Formula; Space group; Case; Method; Remark; Result; observed
NbTi2CN2; I4mm; -; SevenNet-l3i5 (machine-learned potential); without LO-TO splitting; ω_max(Γ) 692 cm^-1; -
AlNiRuTi; P4mm; -; MACE-MPA-0 (machine-learned potential); -; min. optical phonon freq. at Γ (imag. as negative) 150.5 cm^-1; -
vacancy-ordered double perovskite rubidium hexachlorotitanate; Fm-3m; -; DFT-PBEsol; doubtful; electron effective mass 2.23 mₑ; -
wurtzite germanium carbide; -; ε_biax = +1% in the (0001) plane; GW (G0W0@PBE); -; calculated band gap 2.98 eV; -
Zn2MgTe3; I-4m2; -; DFT-PBEsol; without LO-TO splitting; ω_max(Γ) 286 cm^-1; -
Rb3NaBr4; Pm-3m; -; DFT (LDA); -; "transverse sound velocity vt of the polycrystalline aggregate 1.554 km/s; θD from elastic constants 158.6 K"; -
Mg2HgSeTe2; I-4m2; -; DFT-PBEsol; -; min. optical phonon freq. at Γ (imag. as negative) 28.58 cm^-1; -
wurtzite aluminum nitride; -; at 3 GPa; DFT-PBEsol; -; calculated minimum direct band gap 4.195 eV; AlN (adamantine, P63mc) at ambient pressure: band gap = 6.2 eV (300 K)